{"compound": "HfZrO4", "space_group": "Pc", "system": "Mg on Hf's site next to W on Hf's site, an ordered alloy", "method": "PBE0", "remark": "some electrons of Mg_Hf–W_Hf(-5) may be the host's own; Mg_Hf–W_Hf(-5) may not be converged; some electrons of W_Hf(-3) may be the host's own", "E_b for (Mg_Hf–W_Hf)′′′′′ formed from Mg_Hf′′ + W_Hf′′′ (positive = bound) [eV]": -0.68}